Simulation summary

An O atom (of a hydroxyl; neighbours Zn at 1.92 Å (which has 4 O), Zn at 2.08 Å (5 O), Zn at 2.09 Å (4 O); H at 1.003 Å; 1.0 Å from the defect) at interstitial H (charge +1; as a hydroxyl; nearest metals Zn at 2.5 Å, Zn at 2.6 Å, Zn at 2.6 Å, Zn at 2.7 Å and Zn at 2.7 Å) in amorphous gallium-zinc oxide (1:5 Ga:Zn) (spectral broadening 1 eV, measured ZnO peak used as the energy calibration standard) was studied in r2SCAN with a full core hole (remark: such values missed their lab check; a learned potential made the glass; includes a lasting rearrangement of the glass), where its onset energy of the oxygen K-edge NEXAFS spectrum at the 0.25 Mb level equals 533.47 eV, its intensity-weighted mean energy of the O K-edge absorption (528–548 eV) equals 539.90 eV, its O K-edge NEXAFS peak position (1st of 4) equals 535.7 eV, its hν at the 2nd of 4 O K-edge absorption maxima equals 539.4 eV, its hν at O K-edge XAS peak 3 of 4 equals 542.8 eV and its photon energy of the 4th of 4 absorption maxima at the oxygen K edge equals 545.9 eV.

Within LAK with a full core hole on r2SCAN geometries, an O atom (neighbours Ga at 1.81 Å (which has 4 O), Ga at 1.86 Å (4 O), Zn at 1.99 Å (4 O)) in amorphous gallium-zinc oxide (2:1 Ga:Zn) (defect-free, melt-quenched sample 6, broadened by 1 eV, energy scale aligned to the experimental peak of ZnO) (remark: such values missed their lab check; a learned potential made the glass) is found to have an onset energy of the oxygen K-edge NEXAFS spectrum at the 0.25 Mb level of 532.78 eV, an intensity-weighted mean energy of the O K-edge absorption (528–548 eV) of 538.84 eV, an O K-edge NEXAFS peak position (1st of 2) of 537.4 eV and a hν at the 2nd of 2 O K-edge absorption maxima of 545.7 eV.